LiScZn4Ge4 in P4mm, No. 99, cell parameters taken from LiLaZn4Ge4 by optB88-vdW -> N(E) within ~0.2 eV of EF 0.299 states/eV per atom
InGa3N3Sb in P3m1, No. 156, biaxially strained by +2% in the (0001) plane by vdW-DF-cx -> N(E) within ~0.2 eV of EF 0.162 states/eV per atom